Task: estimate the vdW-DF-cx result for MgZn5O6 in C222 (-0.8% biaxial strain in the (010) plane).
Answer: mean electron effective mass 0.20 m_e

Task: estimate the N12 result for V3WCo4Ge4 (vanadium tungsten cobalt germanide) in #6.
Answer: volume 13 Å³/atom